Calculated properties

amorphous SiO₂ surface with an OH density of 4.1 nm⁻², reaction O-H* + BuCCH → O-(BuCCH·H)* (BuCCH = 1-hexyne), supercell area of 1.45 nm²; HSE06-D3(BJ)//r2SCAN+rVV10 (remark: r2SCAN+rVV10 missed its lab check on barriers; one patch of a glass that a learned potential made; the slab has a lower form); activation barrier from the adsorbed state 1.74 eV; TS energy relative to separated reactants 0.72 eV
Si(001)-(2×1):Cl at an in-plane strain of +1.5%, reaction SiCl2(g) + Cl* → SiCl3* (insertion in a surface bond) at a surface Si atom, surface supercell of 2.44 nm²; HSE06-D3(BJ)//r2SCAN+rVV10 (remark: not checked against measurements); activation energy from the adsorbed state 0.30 eV; transition state energy with respect to the isolated reactants -0.07 eV; backward reaction barrier 1.77 eV; overall reaction barrier, maximum energy rise from any state to a subsequent state 0.30 eV